Within r2SCAN+rVV10, initially bare Mo(211), after adsorbing 1.0 N per nm² (0.97 nm² cell) (remark: from a provisional projection; r2SCAN+rVV10's magnetism here may be an artefact) is found to have a bond-averaged N-Mo ICOHP for added N atoms with Mo coordination number 3 of -5.32 eV and an average covalent bond order ICOBI between N and Mo for newly added N bonded to 3 Mo of 0.81.